Simulation summary

r2SCAN predicts that a Na4Nb2S11(10-1) slab [#5] has a surface formation energy of 0.09 J m-2.

r2SCAN gives Sc7VPd40Sn8 [#139] an average volume per atom of 17.0 Å3/atom.

r2SCAN predicts that BaSrC3 [#12] has a heat of formation of -0.14 eV atom⁻¹.

r2SCAN predicts that BeSiP2 [Cmmm] has a modulus of rigidity of 52 GPa and a modulus of elasticity in tension of 132 GPa.

r2SCAN gives Nb2Ag2Hg7Pb5S4 [P-3m1] an average volume per atom of 24.1 Å3/atom.

r2SCAN predicts that Al2Si2O7 [#162] has a modulus of rigidity of 93 GPa and a modulus of elasticity in tension of 238 GPa.

r2SCAN predicts that Ru5ZnAl7 [#65] has a density ρ of 7.17 g/cm³, an E_compound − E_competing phases of 52 meV/atom, a cohesive energy Ec of 5.13 eV atom⁻¹ and a total DOS at the Fermi energy of 0.32 per eV per atom.

PBEsol gives Ti2Fe3Sb [#164] a modulus of rigidity of 77 GPa and a modulus of elasticity in tension of 205 GPa.

r²SCAN+rVV10 gives ordered Ge0.2Si0.8 [#92] a calculated band gap of 1.44 eV. Experimentally, Ge0.2Si0.8 (alloy, amorphous) has an optical gap of 1.62 eV (film, hydrogenated (a-Si1-xGex:H), glow discharge).

r2SCAN gives Na4Li11Sr8CuSi8O32 [#82] an average volume per atom of 11.6 Å3/atom.

HSEsol predicts that CdZn15Ge15Sb32Po [#81] has an average volume per atom of 28.5 Å3/atom.

r2SCAN gives Gd3TiO6 [#206] a density ρ of 7.08 g/cm³, an E_compound − E_competing phases of 96 meV/atom and a cohesive energy Ec of 6.89 eV atom⁻¹.

r2SCAN gives AcPd4Au [Cmmm] a heat of formation of -0.67 eV atom⁻¹.

r²SCAN+D4 gives BiCuS2 [#62] a density ρ of 6.46 g/cm³ and an E_compound − E_competing phases of -4 meV/atom. In the lab, it shows a density of 6.38 g/cm³ (emplectite, 298 K).

HSE06 predicts that ZnSnP2 [#112] has a calculated minimum vertical gap between the valence and conduction bands of 1.44 eV and a calculated E_gap with SO coupling of 1.28 eV. In experiments on ZnSnP2 (chalcopyrite, I-42d), the band gap is 1.45 eV (300 K, direct, undoped) and the band gap is 1.45 eV.

r²SCAN+rVV10 gives Mn3Ta8S16 [#53] a heat of formation of -1.29 eV atom⁻¹.

PBEsol predicts that Cs3Sc8Th3Se16 [P3m1] has an average volume per atom of 26.4 Å3/atom.

HSE06 gives SrBe11Se12 [#162] a heat of formation of -0.44 eV atom⁻¹.

r2SCAN gives the (11-22) surface of Au2Al3O6 [P-62m] a surface formation energy of 1.02 J m-2.

HSE06 gives Ni2FeSbO6 [R3] an average volume per atom of 10.5 Å3/atom.

r2SCAN gives BeTiN2 [#186] a modulus of rigidity of 123 GPa and a modulus of elasticity in tension of 315 GPa.

r2SCAN predicts that ordered In0.5Ga0.5Ta2Te2 [#10] has a modulus of rigidity of 11 GPa and a modulus of elasticity in tension of 28 GPa.

r2SCAN gives Sc3Hf6Co8 [#139] a heat of formation of -0.38 eV atom⁻¹.

r2SCAN gives Sr2Zr2V2O11 [#155] a bulk modulus of 88 GPa.